DFT results

## FePd3Pt4 (space group I4/mmm)
r2SCAN meta-GGA results
electric field gradient Vzz at Fe: -1.55 ×10²¹ V/m²
η of the EFG at Fe: 0.00

## Cs2SbBr5 (space group I4mm, tetragonal)
r²SCAN+rVV10 results
electric field gradient Vzz at Cs: 2.96 ×10²¹ V/m²
η of the EFG at Cs: 0.12
abs(CQ) for Cs: 0.246 MHz
highest ν_NQR(Cs): 0.053 MHz
electric field gradient Vzz at Sb: -14.0 ×10²¹ V/m²
η of the EFG at Sb: 0.00

## K2CmF7 (space group C2/c)
r2SCAN meta-GGA results
electric field gradient Vzz at K: -0.89 ×10²¹ V/m²
η of the EFG at K: 0.96
abs(CQ) for K: 1.30 MHz
highest ν_NQR(K): 0.741 MHz

## RhPd2Zn3Ga3 (space group P-62m, hexagonal)
r2SCAN meta-GGA results
electric field gradient Vzz at Rh: 3.06 ×10²¹ V/m²
η of the EFG at Rh: 0.00
electric field gradient Vzz at Pd: -2.48 ×10²¹ V/m²
η of the EFG at Pd: 0.00
abs(CQ) for Pd: 39.6 MHz
highest ν_NQR(Pd): 11.9 MHz

## Y4AlSi4 (space group C2/m, monoclinic)
r2SCAN meta-GGA results
electric field gradient Vzz at Al: -1.90 ×10²¹ V/m²
η of the EFG at Al: 0.12
abs(CQ) for Al: 6.73 MHz
highest ν_NQR(Al): 2.01 MHz

## Na2BaAg2Sb2 (space group R-3m, rhombohedral)
r²SCAN+rVV10 results
electric field gradient Vzz at Na: -0.198 ×10²¹ V/m²
η of the EFG at Na: 0.00
abs(CQ) for Na: 0.498 MHz
highest ν_NQR(Na): 0.249 MHz
electric field gradient Vzz at Ba: 0.112 ×10²¹ V/m²
η of the EFG at Ba: 0.00

## Ca2TiO4 (space group Fddd, orthorhombic)
r2SCAN meta-GGA results
electric field gradient Vzz at Ca: -5.13 ×10²¹ V/m²
η of the EFG at Ca: 0.36
abs(CQ) for Ca: 5.06 MHz
highest ν_NQR(Ca): 1.07 MHz
electric field gradient Vzz at Ti: -5.96 ×10²¹ V/m²
η of the EFG at Ti: 0.83

## PbNiF6 (space group R-3, rhombohedral)
r²SCAN+U results
electric field gradient Vzz at F: 15.5 ×10²¹ V/m²
η of the EFG at F: 0.28